DFT results

Calculations on HgTe3Zn2 (Imm2) with optB88-vdW yield a V/N of 31.5 A^3/atom.
With LDA, we obtain for Ti6Nb3Ni2Pd (Cmmm) (remark: doubtful: it includes the strain energy of another functional's geometry) a ΔEf of -0.22 eV atom⁻¹.
With HSE06, we obtain for MgRuAs (P-62m) a mean density of states in a window of roughly ±0.2 eV centred on EF of 0.242 states/eV per atom.
Calculations on MgCd2S3 (Immm) with AM05 yield a ΔEf of -0.83 eV atom⁻¹.
Calculations on AgCuCdSnSeS3 (P1) (-3% biaxial strain in the (010) plane) with r2SCAN yield an energy relative to the unstrained structure of 9.634 meV atom⁻¹ and a mean in-plane stress (negative in compression) of -2.167 GPa.
With PBEsol, we obtain for GaInPd2 (Fm-3m) a Debye temperature (elastic) of 181.5 K.
Calculations on GeSn3Ta4 (Cm) with PBEsol yield a frequency of the lowest Γ-point optical mode (negative values denote imaginary frequencies) of 55.91 cm^-1.
Calculations on AlGaIn2P2Sb2 (Cm) with HSE06 yield an a of 14.15 Å, a cell parameter along the b axis of 4.236 Å, a unit-cell parameter c of 7.354 Å, a ρ_calc of 4.834 g cm⁻³, a ⟨dNN⟩ of 2.506 Å and a β (conventional cell) of 100.0 deg.
Calculations on AlHfTi6 (P-6m2) with HSE06 yield a frequency of the lowest Γ-point optical mode (negative values denote imaginary frequencies) of -83.88 cm^-1.
Calculations on Pt3Sb (P63/mmc) (cell parameters taken from Rh3Sb) with MS-B86bl yield a mean density of states in a window of roughly ±0.2 eV centred on EF of 0.611 states/eV per atom.
With r2SCAN+D3(BJ), we obtain for CdSiP2 (I-42d) (+0.5% uniaxial strain along [100]) an energy relative to the unstrained structure of 0.136 meV atom⁻¹ and a uniaxial stress σ (positive in tension) of 0.417 GPa.
Calculations on AlCGaY2 (P4/mmm) with HSE06 yield a mean density of states in a window of roughly ±0.2 eV centred on EF of 0.181 states/eV per atom, a Voigt–Reuss–Hill shear modulus of 72.82 GPa, a Young's modulus (Voigt–Reuss–Hill average) of 174.9 GPa, a C11 of 201.6 GPa, a C12 of 11.71 GPa and a C13 of 67.05 GPa.
Calculations on CsH2PtRb (R3m) with PBEsol yield an εs of 6.2.
With r2SCAN, we obtain for BaS4Sc4Se4Sr (C222) a one-third of the trace of the high-frequency dielectric tensor of 5.058 and an orientationally averaged refractive index in the long-wavelength limit of 2.249.
With r2SCAN, we obtain for Al5CoTi (P4/mmm) a mean density of states in a window of roughly ±0.2 eV centred on EF of 0.355 states/eV per atom.
Calculations on CsO (Cmce) (+2.25% [010] uniaxial strain) with PBEsol yield an εs of 9.7.
With PBEsol, we obtain for AlIn2NP2 (I-4m2) (remark: without LO-TO splitting) a highest optical phonon frequency at Γ of 469 cm^-1.
With WC, we obtain for L12 Rh3Ti (+3% [001] uniaxial strain) a mean density of states in a window of roughly ±0.2 eV centred on EF of 0.959 states/eV per atom and an average Fermi velocity of 3.952 10⁵ m/s.
With LDA+SOC, we obtain for LaLiSTe (P3m1) a reciprocal of the direction-averaged inverse hole effective mass of 0.490 m₀.
With r2SCAN, we obtain for Ge2MgSrZn2 (P-3m1) ((0001) in-plane biaxial strain of -2.4%) (remark: without LO-TO splitting) a highest optical phonon frequency at Γ of 254 cm^-1.
With r2SCAN, we obtain for AgNbZr (I4mm) a ρ_calc of 8.433 g cm⁻³, a ⟨dNN⟩ of 2.914 Å, an a of 2.914 Å, a unit-cell parameter c of 13.54 Å and an average distance from the Nb site to its 12 nearest neighbors of 2.992 Å.
With PBEsol, we obtain for TiNiSb (P63mc) a C33 of 125.6 GPa, a C44 of 61.24 GPa, an orientationally averaged unscreened plasma frequency of 2.264 eV, an in-plane Drude plasma frequency of 1.305 eV, a c-axis unscreened plasma energy of 3.461 eV and a mean ρ0 × λ over crystal directions of 23.25 10⁻¹⁶ Ω m².
Calculations on CInNbV (P-3m1) with r2SCAN yield a ρ_calc of 7.673 g cm⁻³, a ⟨dNN⟩ of 2.315 Å, an a of 3.123 Å, a unit-cell parameter c of 13.88 Å and an average distance from the Nb site to its 3 nearest neighbors of 2.177 Å.
With PBEsol, we obtain for HgMgSe2 (C2/m) (remark: doubtful) an a of 7.369 Å.
Calculations on Cs2MgI3Cl (Immm) with r2SCAN yield a V/N of 41.9 A^3/atom.
With HSE06, we obtain for SnSi5C2 (Amm2) (remark: without LO-TO splitting) a highest optical phonon frequency at Γ of 757 cm^-1.
With r2SCAN+D3(BJ), we obtain for Cl5ORb2W (I4mm) (-0.75% [001] uniaxial strain) a V/N of 26.0 A^3/atom.
Calculations on Ni5Sb (Cmmm) with PBEsol+DMFT yield a largest lasting magnetic moment of any d shell in the paramagnetic regime of 0.174 μB, a max. d-shell μ_inst of 1.007 μB and a mass enhancement m*/m of 1.737.
With r2SCAN, we obtain for YInW2O8 (P-3m1) a computed minimum direct band gap of 4.061 eV.
Calculations on AsPRu (Pmn21) ((001) in-plane biaxial strain of +3%) with BEEF-vdW yield a V/N of 16.9 A^3/atom.
With PBEsol, we obtain for Ba2O5Sc2 (P4/mmm) a V/N of 15.3 A^3/atom.
With PBEsol, we obtain for CdHg2Se5Zn2 (I-4m2) (remark: without LO-TO splitting) a highest optical phonon frequency at Γ of 212 cm^-1.